Simulation summary

According to MVS, a neutral Mn-site vacancy in Ti3MnRh2 (P4/mmm, tetragonal) (24-atom cell) has a mean density of states in a window of roughly ±0.4 eV centred on EF of 0.710 states/eV per atom. At the DFT (PBEsol) level, a (10-10)-oriented surface of Ba2TiMnSe6 (P-3m1, trigonal) (6.0 Å film) (remark: not the ground state) shows a work function φ of 4.0 eV. According to HSEsol, the (11-20) surface of Cs5CuSb2 (R-3m) (9.5 Å film) has an electron affinity of 1.7 eV. At the vdW-DF2 level, ZrSi2 (P21/m) shows a mean density of states in a window of roughly ±0.4 eV centred on EF of 0.316 states/eV per atom.